compound & system & method & remark & greatest force pulling the departing fragment back [eV/Å] & rise of the departing fragment at the greatest force [Å] \\
\hline
S-for-O substituted monoclinic HfO$_{2}$(-111) at 3.1 atoms/nm², from an initially bare slab & recoil ejection of HfS from the surface, one trajectory at a recoil energy of 17.27 eV, collective outward-normal kick to HfS including bridging ligands, 4 Hf-O, 1 Hf-S and 1 S-Hf surface bonds, Hf 1.48 Å below the highest atom, 1.31 nm² cell, 0 K, departing species defined as the kicked atoms and any ligands hanging on them, excluding any that split off & r2SCAN molecular dynamics & may be off, as the trajectory didn't conserve energy well & 5.64 & 0.65 \\